DFT results

Ba3P6O6N8 in P-3 | r2SCAN | slope of ω(P) for the highest-energy phonon 2.4 cm-1/GPa | Grüneisen parameter γ_i of the highest-wavenumber mode 0.18 | minimum of −∂ln ω_i/∂ln V over modes with ω_i ≥ 50 cm-1 0.07 | bulk modulus 92 GPa
BaBiO(BO3) in Pnma | r2SCAN | slope of ω(P) for the highest-energy phonon 10.1 cm-1/GPa | Grüneisen parameter γ_i of the highest-wavenumber mode 0.39 | minimum of −∂ln ω_i/∂ln V over modes with ω_i ≥ 50 cm-1 -0.57 | bulk modulus 51 GPa
SnYF7 in P2_1/c | r2SCAN | slope of ω(P) for the highest-energy phonon 8.7 cm-1/GPa | Grüneisen parameter γ_i of the highest-wavenumber mode 0.69 | bulk modulus 51 GPa
CoCa2Si2O7 in P-42_1m | r2SCAN+U | slope of ω(P) for the highest-energy phonon 7.1 cm-1/GPa | Grüneisen parameter γ_i of the highest-wavenumber mode 0.67 | minimum of −∂ln ω_i/∂ln V over modes with ω_i ≥ 50 cm-1 0.08 | bulk modulus 97 GPa
MgCd2ZnTe4 in I-4 | r2SCAN+rVV10 | slope of ω(P) for the highest-energy phonon 10.2 cm-1/GPa | Grüneisen parameter γ_i of the highest-wavenumber mode 1.71 | minimum of −∂ln ω_i/∂ln V over modes with ω_i ≥ 50 cm-1 -1.0 | bulk modulus 44 GPa
AlCr2B2 MAB phase | r2SCAN | slope of ω(P) for the highest-energy phonon 4.5 cm-1/GPa | Grüneisen parameter γ_i of the highest-wavenumber mode 1.05 | minimum of −∂ln ω_i/∂ln V over modes with ω_i ≥ 50 cm-1 1.05 | bulk modulus 205 GPa
ZnIn2Se4 (zinc indium selenide) in I-4 | r2SCAN+rVV10 | slope of ω(P) for the highest-energy phonon 6.8 cm-1/GPa | Grüneisen parameter γ_i of the highest-wavenumber mode 1.19 | minimum of −∂ln ω_i/∂ln V over modes with ω_i ≥ 50 cm-1 -0.2 | bulk modulus 38 GPa
BiAgP2Se6 in R-3 | r2SCAN+rVV10 | slope of ω(P) for the highest-energy phonon 2.8 cm-1/GPa | Grüneisen parameter γ_i of the highest-wavenumber mode 0.14 | minimum of −∂ln ω_i/∂ln V over modes with ω_i ≥ 50 cm-1 0.07 | bulk modulus 23 GPa
CuEuSb in P6_3/mmc | r2SCAN | slope of ω(P) for the highest-energy phonon 5.1 cm-1/GPa | Grüneisen parameter γ_i of the highest-wavenumber mode 1.38 | minimum of −∂ln ω_i/∂ln V over modes with ω_i ≥ 50 cm-1 -1.0 | bulk modulus 53 GPa
Nb4BaO6 in P4/mmm | r2SCAN | slope of ω(P) for the highest-energy phonon 2.5 cm-1/GPa | Grüneisen parameter γ_i of the highest-wavenumber mode 0.88 | minimum of −∂ln ω_i/∂ln V over modes with ω_i ≥ 50 cm-1 -0.59 | bulk modulus 199 GPa
GaZn2O2N in Cmc2_1 | r2SCAN | slope of ω(P) for the highest-energy phonon 5.1 cm-1/GPa | Grüneisen parameter γ_i of the highest-wavenumber mode 1.14 | minimum of −∂ln ω_i/∂ln V over modes with ω_i ≥ 50 cm-1 -0.9 | bulk modulus 160 GPa
ordered Sr0.5Ca1.5CuO3 in Cm | r2SCAN | slope of ω(P) for the highest-energy phonon 8.4 cm-1/GPa | Grüneisen parameter γ_i of the highest-wavenumber mode 1.55 | minimum of −∂ln ω_i/∂ln V over modes with ω_i ≥ 50 cm-1 0.1 | bulk modulus 116 GPa
Co2LaGe2 in I4/mmm | r2SCAN | slope of ω(P) for the highest-energy phonon 3.9 cm-1/GPa | Grüneisen parameter γ_i of the highest-wavenumber mode 1.50 | minimum of −∂ln ω_i/∂ln V over modes with ω_i ≥ 50 cm-1 1.3 | bulk modulus 104 GPa
apatite-type strontium vanadate fluoride | r2SCAN | slope of ω(P) for the highest-energy phonon 5.0 cm-1/GPa | Grüneisen parameter γ_i of the highest-wavenumber mode 0.42 | minimum of −∂ln ω_i/∂ln V over modes with ω_i ≥ 50 cm-1 -3.2 | bulk modulus 76 GPa
SnMgSr in Pnma | r2SCAN | slope of ω(P) for the highest-energy phonon 7.5 cm-1/GPa | Grüneisen parameter γ_i of the highest-wavenumber mode 1.27 | minimum of −∂ln ω_i/∂ln V over modes with ω_i ≥ 50 cm-1 0.7 | bulk modulus 39 GPa
ordered Mg0.5Cd0.5O in R-3m | r2SCAN | slope of ω(P) for the highest-energy phonon 4.4 cm-1/GPa | Grüneisen parameter γ_i of the highest-wavenumber mode 1.30 | minimum of −∂ln ω_i/∂ln V over modes with ω_i ≥ 50 cm-1 1.3 | bulk modulus 154 GPa
calcite-type chromium orthoborate | r2SCAN+U | slope of ω(P) for the highest-energy phonon 4.1 cm-1/GPa | Grüneisen parameter γ_i of the highest-wavenumber mode 0.67 | minimum of −∂ln ω_i/∂ln V over modes with ω_i ≥ 50 cm-1 -0.05 | bulk modulus 207 GPa
cubic antiperovskite SnCa3O | r2SCAN | slope of ω(P) for the highest-energy phonon 9.3 cm-1/GPa | Grüneisen parameter γ_i of the highest-wavenumber mode 1.90 | minimum of −∂ln ω_i/∂ln V over modes with ω_i ≥ 50 cm-1 0.8 | bulk modulus 60 GPa
Sn4AuNi2 in R-3m | r2SCAN | slope of ω(P) for the highest-energy phonon 4.8 cm-1/GPa | Grüneisen parameter γ_i of the highest-wavenumber mode 2.40 | minimum of −∂ln ω_i/∂ln V over modes with ω_i ≥ 50 cm-1 1.7 | bulk modulus 100 GPa
Co2O5P in I4_1/amd | r2SCAN+U | slope of ω(P) for the highest-energy phonon 6.2 cm-1/GPa | Grüneisen parameter γ_i of the highest-wavenumber mode 0.95 | bulk modulus 160 GPa
Zn3MoN4 in Pmn21 | r2SCAN | slope of ω(P) for the highest-energy phonon 3.3 cm-1/GPa | Grüneisen parameter γ_i of the highest-wavenumber mode 0.63 | minimum of −∂ln ω_i/∂ln V over modes with ω_i ≥ 50 cm-1 -0.6 | bulk modulus 161 GPa
Ir2LaO6 in P-31m | r2SCAN | slope of ω(P) for the highest-energy phonon 5.0 cm-1/GPa | Grüneisen parameter γ_i of the highest-wavenumber mode 1.06 | minimum of −∂ln ω_i/∂ln V over modes with ω_i ≥ 50 cm-1 -0.8 | bulk modulus 145 GPa
Gd6NiTe2 in P-62m | r2SCAN+rVV10 | slope of ω(P) for the highest-energy phonon 5.3 cm-1/GPa | Grüneisen parameter γ_i of the highest-wavenumber mode 2.20 | minimum of −∂ln ω_i/∂ln V over modes with ω_i ≥ 50 cm-1 0.9 | bulk modulus 60 GPa
Zn2Th in P6/mmm | r2SCAN | slope of ω(P) for the highest-energy phonon 3.5 cm-1/GPa | Grüneisen parameter γ_i of the highest-wavenumber mode 1.40 | minimum of −∂ln ω_i/∂ln V over modes with ω_i ≥ 50 cm-1 1.1 | bulk modulus 76 GPa